We ran PBEsol+DMFT on HfFeIrIn (F-43m) and found that its largest lasting moment of a d shell in the paramagnet is 0.453 μB, its largest instantaneous moment of a d shell is 1.776 μB and its mass enhancement of the quasiparticles is 1.695.